When H-decorated O vacancy near the interface of amorphous Al2O3 on amorphous InGaZnO4 (depth in a-InGaZnO4 = 2.4 Å, relative to interface 1) is calculated with DFT (r2SCAN) (remark: one site in one model; a nearby site is lower; a lower state of another sort isn't counted; a lower structure may be missing; the passivant doesn't stay bonded at the defect; includes a wider rearrangement of the stack; not checked against measurements), the energy to release H to an interstitial site 4.7 Å into amorphous InGaZnO4, Fermi level at the VBM of amorphous InGaZnO4 is 0.00 eV, the Eb(H) referenced to H interstitial 4.7 Å inside a-InGaZnO4, bound > 0, EF = midgap of a-InGaZnO4 is 0.00 eV and the binding energy (positive if bound) relative to interstitial H 4.7 Å into the amorphous InGaZnO4, Fermi level at the CBM of amorphous InGaZnO4 is 0.00 eV.